DFT results

Within SCAN+rVV10, Alᵢ⁰ in ordered In₀.₈Al₀.₂P₀.₈Sb₀.₂ (Cm, #8) (relative to the pure elements, supercell of 30 atoms) (remark: doubtful: it includes the strain energy of another functional's geometry) is found to have a formation energy of 2.3 eV. Within r2SCAN, a neutral O interstitial in Pb6S2SeTe3 (C2) (36-atom cell, from the pure elements) is found to have a formation energy of 0.4 eV.